At the revPBE level, yuanjiangite (AuSn) shows a density of states within about 0.2 eV of the Fermi level of 0.327 states/eV per atom and a mean Fermi velocity of 11.54 10⁵ m/s.
According to SevenNet-0 (machine-learned potential), LaYO2F2 (space group R3m, #160) has a formation energy of -3.85 eV/atom.